Computed values

bare Ru(0001), surface Ru atom (bonded to H and 9 Ru; level with the adsorbate-free surface's top heavy atom; one of 2 alike) beside reacted HCOOH (split into CHO2 (on Ru) and H (on Ru)), coverage 0.99 per nm² / r2SCAN ΔSCF on r2SCAN+rVV10 geometries (remark: other products may be lower) / Fermi-referenced Ru 3d5/2 XPS binding energy calibrated to a single measured peak: 279.60 eV / Ru 3d5/2 chemical shift referenced to the substrate's own Ru 3d5/2 line: -0.39 eV / initial-state component of the Ru 3d5/2 binding energy shift with respect to the substrate line: -0.30 eV / final-state (screening) contribution to the Ru 3d5/2 binding energy shift from the substrate line: -0.09 eV